Computed values

NiV2Te4 (nickel vanadium telluride) in C2/m, monoclinic by r2SCAN => avg. Bader vol. (Ni) 13.1 Å^3, avg. Bader vol. (V) 12.0 Å^3, avg. Bader vol. (Te) 31.4 Å^3
intermetallic LaCo2Cu in Pmmn, orthorhombic by r2SCAN => avg. Bader vol. (La) 24.2 Å^3, avg. Bader vol. (Co) 15.8 Å^3, avg. Bader vol. (Cu) 17.0 Å^3
Rb2CaH4 (rubidium calcium hydride) in I4/mmm, tetragonal by r2SCAN => avg. Bader vol. (Rb) 30.8 Å^3, avg. Bader vol. (Ca) 14.3 Å^3, avg. Bader vol. (H) 17.8 Å^3
Ir2CuInB (iridium copper indium boride) in P4/mmm, tetragonal by r2SCAN => avg. Bader vol. (Ir) 18.4 Å^3, avg. Bader vol. (Cu) 11.1 Å^3, avg. Bader vol. (In) 14.8 Å^3, avg. Bader vol. (B) 6.3 Å^3
intermetallic MoIrGa in I4mm, tetragonal by r2SCAN => avg. Bader vol. (Mo) 14.0 Å^3, avg. Bader vol. (Ir) 17.4 Å^3, avg. Bader vol. (Ga) 12.1 Å^3
Ba2RuRhGa6 in Immm by r2SCAN => avg. Bader vol. (Ba) 27.3 Å^3, avg. Bader vol. (Ru) 21.9 Å^3, avg. Bader vol. (Rh) 22.1 Å^3, avg. Bader vol. (Ga) 20.9 Å^3
intermetallic YNi2Ga3 in P6/mmm, hexagonal by r2SCAN => avg. Bader vol. (Y) 15.7 Å^3, avg. Bader vol. (Ni) 15.0 Å^3, avg. Bader vol. (Ga) 16.2 Å^3
V5RhPt4 in P4/mmm by r2SCAN => avg. Bader vol. (V) 9.8 Å^3, avg. Bader vol. (Rh) 17.0 Å^3, avg. Bader vol. (Pt) 18.6 Å^3
Sr16Cu8O23 in P-1 by r2SCAN+U => avg. Bader vol. (Sr) 16.4 Å^3, avg. Bader vol. (Cu) 13.1 Å^3, avg. Bader vol. (O) 14.3 Å^3
AgGeTe4 in P21/m, monoclinic by r2SCAN+rVV10 => avg. Bader vol. (Ag) 20.8 Å^3, avg. Bader vol. (Ge) 23.1 Å^3, avg. Bader vol. (Te) 33.7 Å^3
Hf4PdC3 (hafnium palladium carbide) in R-3m, rhombohedral by r2SCAN => avg. Bader vol. (Hf) 12.0 Å^3, avg. Bader vol. (Pd) 23.6 Å^3, avg. Bader vol. (C) 13.8 Å^3
LiAuCl4 (lithium gold chloride) in C2/c, monoclinic by r2SCAN => avg. Bader vol. (Li) 3.7 Å^3, avg. Bader vol. (Au) 19.5 Å^3, avg. Bader vol. (Cl) 31.0 Å^3
Cu7Ge3 (copper germanide) in C2/m, monoclinic by r2SCAN => avg. Bader vol. (Cu) 11.7 Å^3, avg. Bader vol. (Ge) 15.2 Å^3
Ta2PdSe7 (tantalum palladium selenide) in C2/m, monoclinic by r2SCAN+rVV10 => avg. Bader vol. (Pd) 15.8 Å^3, avg. Bader vol. (Ta) 12.8 Å^3, avg. Bader vol. (Se) 26.1 Å^3
intermetallic Ti6MoIn5 in C2/m, monoclinic by r2SCAN => avg. Bader vol. (Ti) 13.1 Å^3, avg. Bader vol. (Mo) 23.7 Å^3, avg. Bader vol. (In) 24.1 Å^3
Sr2FeVO6 (strontium iron vanadium oxide) in P4/mmm, tetragonal by r2SCAN+U => avg. Bader vol. (Sr) 15.3 Å^3, avg. Bader vol. (Fe) 7.1 Å^3, avg. Bader vol. (V) 6.2 Å^3, avg. Bader vol. (O) 12.1 Å^3